According to AM05, InAgIrMg in P-43m, No. 215 has a calculated band gap of 0.00 eV.

At the HSE06+D3 level, IrSeF in P3m1, No. 156 shows a calculated band gap of 2.23 eV.